initially bare Mo(100), then modified (added F: 5.1 per nm²), recoil ejection of MoF from the surface, kick along the outward normal to the group MoF as a whole with ligands that it shared with its neighbours, which has 9 Mo-Mo and 1 F-Mo bonds to the surface and whose Mo lies 1.48 Å below the highest atom, 0.79 nm² cell at 0 K, one trajectory after a recoil of 7.331 eV / r²SCAN molecular dynamics / z(186.34 fs) − z(0) for MoF: 3.53 Å / z(238.65 fs) − z(0) for MoF: 4.00 Å